the Cl dopant at the O site of amorphous In-Zn-O with cation ratio In:Zn = 1:2 (at an O site originally bonded to Zn at 2.02 Å, In at 2.09 Å, In at 2.13 Å, Zn at 2.22 Å, Fermi level at the conduction band minimum, against ½Cl2 and ½O2) was studied in HSE06 (relaxed in HSE06) (remark: a learned potential made the glass; not checked against measurements; one site in one model; may include the glass's own relaxation), where its formation energy (charge +1) equals 1.64 eV.
CH$_{2}$CHC on the Si-terminated (10$\bar{1}$2) surface of TaSi$_{2}$ was studied in RPBE//rev-vdW-DF2 (remark: the same calculation in rev-vdW-DF2 missed its lab check; the surface itself rearranges), where its formation energy (against CH4(g) and H2(g)) equals 3.73 eV.
CH$_{3}$CNHCH$_{2}$(ads) on Ru(0001) was studied in RPBE//rev-vdW-DF2 (remark: the same calculation in rev-vdW-DF2 missed its lab check), where its formation energy (against CH4(g), NH3(g) and H2(g)) equals 3.91 eV.
Sc(CH3NC(CH3)NCH2) adsorbed on Al/Sc-terminated Al3Sc(111) precovered with 12.1 N per nm² (cell cross-section 1.16 nm^2) was studied in r2SCAN+rVV10//rev-vdW-DF2 (remark: the same calculation in rev-vdW-DF2 missed its lab check on clean surfaces; the surface itself rearranges; the layer rearranges into a lower form than its reference; the layer has a lower arrangement that the search missed; may include a further rebuilding of the surface), where its formation energy (against Sc(s), CH4(g), NH3(g) and H2(g)) equals 0.09 eV.